At the PET-OMat-S (machine-learned potential) level, Ag₂HgSiSe₃Te (Cm) (+1.5% biaxial strain in the (001) plane, other dimensions held) shows a lowest zone-center optical phonon frequency (negative if imaginary) of 22.41 cm⁻¹.